DFT results

hexagonal La2O3 [P-3m1], N on O's site next to Sr on La's site | PBE0 (remark: the host may rearrange around N_O–Sr_La(+1); the host may rearrange around N_O(+2)) | pair binding energy (positive means attraction) for N_O^2+ + Sr_La^- ⇌ (N_O-Sr_La)^+ 0.47 eV
TmMgGa (11-21) surface [P-62m], terminated by 2 Ga, with 2 Tm beneath | r²SCAN | workfunction 4.0 eV